Simulation summary

Formula; Symmetry; Method; E_form [eV per atom]
tetragonal CaCuN; P42/mmc, tetragonal; DFT-LDA; -0.8